DFT-PBEsol gives Nb substituting for Re (site 1 of 2) in orthorhombic Re<sub>3</sub>MoO<sub>12</sub> (No. 47) (1 in every 6 substituted) a density of states within about 0.4 eV of the Fermi level of 0.169 states/eV per atom.
SCAN+rVV10 predicts that the tetragonal ordered Rb<sub>0.8</sub>K<sub>0.2</sub>F(100) surface (No. 87) (8.8 Å thick) has an electron affinity of 0.5 eV.
DFT-PBEsol gives a (11-20)-oriented film of ordered YAs<sub>0.5</sub>Sb<sub>0.5</sub> (thickness: approx. 8 Å, indexing: ordered cell) a computed band gap of 0.0 eV.
r²SCAN+D3(BJ) predicts that a Si dopant on an Al site (next to 1 Cl) in Al2Te2ClI (Cm) (1 out of 12) has a computed widest gap near the Fermi level of 1.474 eV and a computed gap between filled and empty levels of 0.000 eV.
DFT-HSE06 gives the tetragonal Hf<sub>4</sub>CoAg(110) surface (No. 123) (8.9 Å thick) (remark: doubtful) a work function of 3.9 eV.
r²SCAN+SOC predicts that the (10-10) surface of Y3ZnGa3Ge2 (P-62m) (6.1 Å film) has a computed band gap of 0.0 eV.
DFT-PBEsol gives neutral Sb on the Cu site (site 1 of 11) in monoclinic Cu<sub>11</sub>Sb<sub>3</sub> (No. 6) (28-site supercell, μ_Cu at the Cu-rich limit) a formation energy of 1.5 eV.
DFT-PBEsol gives a neutral Y vacancy in tetragonal Y<sub>2</sub>ScAs<sub>2</sub> (No. 127) (calculated in a cell of 30 atoms) a density of states within about 0.4 eV of the Fermi level of 0.663 states/eV per atom.
MACE-MPA-0 (machine-learned potential) predicts that tetragonal VWGeSi<sub>3</sub> (No. 99) has a bulk modulus of 210 GPa.
DFT (LDA) predicts that the trigonal BaGaGeH(11-20) surface (No. 156) (4.3 Å thick) has a computed smallest direct gap of 0.816 eV.
DFT-r2SCAN gives the monoclinic LaCoC<sub>2</sub>(010) surface (No. 9) (5.4 Å thick) a mean distance to the nearest neighbour of 1.784 Å, a distance between the film's outermost nuclei of 3.911 Å and a shortest distance between two atoms of 1.336 Å.
mBEEF predicts that tetragonal Hf<sub>2</sub>Pt<sub>2</sub>InSb (No. 122) (remark: doubtful: it includes the strain energy of another functional's geometry) has a formation energy of -1.1 eV per atom.
DFT-HSE06 gives a (100) film of CaScSe2 (about 8 Å thick ({110} on the underlying cubic axes)) (remark: doubtful: this k-mesh is coarse for a metal) a work function of 2.7 eV.
DFT-HSE06 gives cubic PuGe<sub>3</sub> (No. 221) (remark: not the ground state; doubtful: the cells may be in different spin or electronic states, so their differences needn't come from the stated change) a density of states within about 0.4 eV of the Fermi level of 0.569 states/eV per atom, a spin polarisation near the Fermi level of 26.68 % and a largest spin moment on one atom of 4.829 μB.
PET-MAD-S 1.6 (machine-learned potential) predicts that neutral N in an interstitial position in cubic K<sub>2</sub>ZrTaO<sub>6</sub> (No. 225) (30-atom supercell, referenced to the pure elements) has a formation energy of 0.2 eV.
DFT-r2SCAN gives neutral Ni on the vanadium site in tetragonal LaVNiP<sub>2</sub> (No. 119) (25-atom supercell, referenced to the pure elements) (remark: doubtful: it includes the strain energy of another functional's geometry) a formation energy of 0.2 eV.
DFT-r2SCAN gives the (100) surface of SrTiNiAs2 (I-4m2) (3.9 Å film) a mean distance to the nearest neighbour of 2.501 Å, a distance between the film's outermost nuclei of 4.944 Å and a shortest distance between two atoms of 2.353 Å.
r²SCAN+D4 predicts that the hexagonal SrHOI(11-20) surface (No. 186) (6.3 Å thick) has an ionization energy of 6.0 eV.
DFT-HSE06 gives the trigonal Pb<sub>5</sub>SnS<sub>4</sub>Se<sub>2</sub>(10-10) surface (No. 164) (7.3 Å thick) (remark: doubtful: it includes the strain energy of another functional's geometry) a surface energy of 0.3 J/m².
r²SCAN+D3(BJ)+SOC gives tetragonal Ag<sub>2</sub>CuSbS<sub>4</sub> (No. 121) (remark: doubtful: the average over energy may be far from the value at the Fermi level itself, and can even change the other way) a density of states within about 0.4 eV of the Fermi level of 0.177 states/eV per atom.
DFT-HSE06 gives the (001) surface of BaZnCl4 (Pbcn) (6.8 Å film) a mean distance to the nearest neighbour of 2.411 Å, a distance between the film's outermost nuclei of 6.636 Å and a shortest distance between two atoms of 2.238 Å.
MACE-MPA-0 (machine-learned potential) gives TiV2Mn (Immm) a volume of 13 Å³ per atom.
r²SCAN+D3(BJ) predicts that a neutral Se vacancy (site 5 of 5) in Nb2Se9 (C2/c) (44-atom cell, Se-rich) has a formation energy of 1.0 eV.
DFT-PBEsol predicts that the (100) surface of Na3AuO2 (P42/mnm) (9.7 Å film) has an ionization energy of 3.5 eV.